Task: estimate the HSE06-D3(BJ)//r²SCAN+rVV10 result for the etch step (*As)2(*AsF)GaF → the surface without it + GaF(g) (GaF leaving; once the site has reacted with 1 F2) on GaAs(110) (clean surface) (supercell cross-section 1.35 nm²) (remark: not checked against measurements).
Answer: reaction energy (to the separated products) 2.70 eV and desorption energy of the gaseous product 1.08 eV

Q: What does RPBE//rev-vdW-DF2 give for Hf(NH3)Cl3* dissociation to Hf(NH3)Cl2* + Cl* on the HfN(100) surface exposing both Hf and N (remark: this method puts whole depositions too far uphill)?
A: The reaction energy (each species adsorbed separately) is -0.17 eV.